We ran LDA on RhSc2Zn3 (R-3m, no. 166) and found that its formation energy is -0.55 eV/atom.
When Cd2HgMgS4 (I-42m, no. 121) is calculated with r2SCAN+D4 (remark: doubtful: it includes the strain energy of another functional's geometry), the formation energy is -0.90 eV/atom.
We ran r2SCAN on AsCo2SbSe2 (P21, no. 4) and found that its formation energy is -0.31 eV/atom.
We ran PBEsol on PdCu5 (Cmmm) and found that its formation energy is -0.06 eV/atom.
We ran LAK on CHfRu (P-62m, no. 189) (remark: doubtful: it includes the strain energy of another functional's geometry) and found that its formation energy is -0.33 eV/atom.
When Al5RhZr (P4/mmm, no. 123) is calculated with MS2, the formation energy is -0.62 eV/atom.
When Al3As5BIn (R3m, no. 160) is calculated with r2SCAN, the formation energy is -0.30 eV/atom.
We ran PET-OMat-S (machine-learned potential) on AlHfIn3V2 (Fmm2, no. 42) and found that its formation energy is 0.06 eV/atom.
We ran r2SCAN+D4 on AsF5KORb (Imm2, no. 44) and found that its formation energy is -2.56 eV/atom.
We ran MACE-MPA-0+D3(BJ) (machine-learned potential) on CdHgSe7Zn5 (R3m, no. 160) and found that its formation energy is -0.58 eV/atom.
When ZnIn4As4S (R3m) is calculated with HSE06, the formation energy is -0.43 eV/atom.
We ran PBEsol on CaPb3F8 (Pm-3m) and found that its formation energy is -2.75 eV/atom.
We ran PET-OMat-S (machine-learned potential) on GeSi13 (R3m) and found that its formation energy is 0.00 eV/atom.
When AlIrMo4Nb2 (Pm, no. 6) is calculated with HSE06 (remark: doubtful: it includes the strain energy of another functional's geometry), the formation energy is -0.23 eV/atom.
When PtTe5 (P2/m) is calculated with PBEsol+SOC (remark: doubtful: it includes the strain energy of another functional's geometry), the formation energy is -0.15 eV/atom.
We ran r2SCAN on Ag3Cl6In2Li (C2, no. 5) and found that its formation energy is -0.95 eV/atom.
We ran AM05 on GaMg2Rh4Si (P4/mmm, no. 123) (remark: doubtful: it includes the strain energy of another functional's geometry) and found that its formation energy is -0.75 eV/atom.
We ran optB88-vdW on RhNi2Mg3 (P4/mmm) and found that its formation energy is -0.33 eV/atom.
We ran r2SCAN on Ag3FO4Te (P-43m, no. 215) (remark: doubtful) and found that its formation energy is -0.66 eV/atom.
When Al3Pd2Sn (Pn-3m, no. 224) is calculated with SCAN+rVV10 (remark: doubtful: it includes the strain energy of another functional's geometry), the formation energy is -0.66 eV/atom.
We ran HSE06 on MgCa3O4 (P-43m) and found that its formation energy is -2.71 eV/atom.
We ran PBEsol on AsBi4Ga3In2 (R3m, no. 160) and found that its formation energy is 0.02 eV/atom.
We ran HSE06 on Al5N2P3 (R3m, no. 160) and found that its formation energy is -0.68 eV/atom.
We ran MACE-MPA-0 (machine-learned potential) on MgHfPt4Zn2 (P4/mmm) and found that its formation energy is -0.82 eV/atom.